Computed values

GaN (P63mc), interstitial O at the threading screw (c-type) dislocation, Burgers vector [0001], line along [0001], lowest core structure found, one defect per 10.4 Å of line by r2SCAN meta-GGA -> distance from O to its nearest atom (at the core, charge +2) 1.85 Å, Löwdin charge of O (at the core, charge +2) -0.69 e, distance of its best site from the core's centre (charge +2) 3.2 Å, excess Voronoi volume of its best site in the clean core (charge +2) 1.0 %